hexagonal Lu2RuO5 [P6_3/mmc] by DFT (r2SCAN) -> density 8.64 g/cm³, energy above competing phases 185 meV/atom, cohesive energy 6.33 eV/atom
orthorhombic Y2ReC2 [Pnma] by DFT (r2SCAN) -> density 7.75 g/cm³, energy above competing phases -52 meV/atom, cohesive energy 6.75 eV/atom, states at Fermi level 0.38 per eV per atom
monoclinic ZrRu2O7 [C2/c] by r2SCAN+rVV10 -> density 6.00 g/cm³, energy above competing phases 62 meV/atom, cohesive energy 5.76 eV/atom
triclinic Li3WO5H [P-1] by DFT (r2SCAN) -> density 5.52 g/cm³, cohesive energy 5.02 eV/atom
triclinic GdLuY2RuBr5 [P1] by DFT (r2SCAN) -> density 5.67 g/cm³, energy above competing phases 30 meV/atom, cohesive energy 4.53 eV/atom
Li4MgFe4Co2SiAs5 [Cmm2] by DFT (r2SCAN) -> density 4.84 g/cm³, cohesive energy 3.59 eV/atom, states at Fermi level 0.288 per eV per atom
NdScTe3 [C2/m], no spin by r2SCAN+rVV10 -> density 6.13 g/cm³
tetragonal MnCoAsF [P4/nmm] by r2SCAN+rVV10 -> density 6.58 g/cm³, energy above competing phases 188 meV/atom, cohesive energy 4.19 eV/atom, states at Fermi level 0.33 per eV per atom